Simulation summary

BiWSbO6 (C2); r2SCAN meta-GGA; position of the strongest infrared absorption band: 701 cm-1; IR intensity of the most intense mode: 1913 km/mol; total IR intensity: 11942 km/mol; highest LO frequency of the IR-active modes: 1005 cm-1